DFT-PBEsol gives LiHSe (Cc) (-1.6% uniaxial strain along [001]) an energy relative to the unstrained cell of 0.350 meV/atom and a uniaxial stress, positive in tension of -0.398 GPa. PET-OMat-S (machine-learned potential) gives fluorite-type LaH$_2$ (Fm$\bar{3}$m, No. 225) (+3% biaxial strain in the (110) plane, other dimensions held) an energy relative to the unstrained cell of 11.98 meV/atom and a mean in-plane stress, positive in tension of 3.943 GPa. PET-MAD-S 1.6+D3(BJ) (machine-learned potential) gives GaAl$_2$P$_3$ (I$\bar{4}$m2, No. 119) (-2% biaxial strain in the (001) plane) an energy relative to the unstrained cell of 6.710 meV/atom and a mean in-plane stress, positive in tension of -2.743 GPa. DFT (LDA) gives InGa5Sb6 (R3) (-1% biaxial strain in the (0001) plane) an energy relative to the unstrained cell of 2.357 meV/atom and a mean in-plane stress, positive in tension of -1.317 GPa.